Computed values

## LiRhAl2 (Fm-3m)
r2SCAN results
density of states within about 0.2 eV of the Fermi level: 0.356 states/eV per atom
mean Fermi velocity: 8.569 10⁵ m/s

## rock salt barium sulfide (Fm-3m), -2% biaxial strain in the (001) plane
PBEsol results
hole mass (harmonic mean over directions): 0.505 m_e
shear modulus (Hill average): 27.82 GPa
Young's modulus (Hill average): 71.19 GPa
energy relative to the unstrained cell: 10.86 meV/atom
mean in-plane stress, positive in tension: -2.701 GPa